1. gaseous GaC9H23N2O in the saturated vapor over solid Ga2(C7H17N2O)2(Me)4 (C7H17N2O has SMILES CN(C)CC([O-])CN(C)C), P-1 molecular solid, Z(prim) = 1, packing assumed isostructural with the In analogue (hypothetical), ordered approximant of a disordered structure: r²SCAN-D4//rev-vdW-DF2 (remark: the same calculation in rev-vdW-DF2 missed its lab check on differences between like compounds; melting and decomposition are ignored; this method overstates metal-organics' vapor pressures, on average over tenfold) equilibrium mole fraction at the temperature corresponding to a vapor pressure of 1 mmHg 0.98
2. gaseous La2(C4H14NSi2)6 in the saturated vapor over solid La2(C4H14NSi2)6 (C4H14NSi2 has SMILES C[SiH](C)[N-][SiH](C)C), molecular crystal, space group P-1, 2 formula units per primitive cell: r²SCAN-D4//rev-vdW-DF2 (remark: the same calculation in rev-vdW-DF2 missed its lab check on differences between like compounds; melting and decomposition are ignored; this method overstates metal-organics' vapor pressures, on average over tenfold) equilibrium mole fraction at the temperature corresponding to a vapor pressure of 1 mmHg 6.7e-05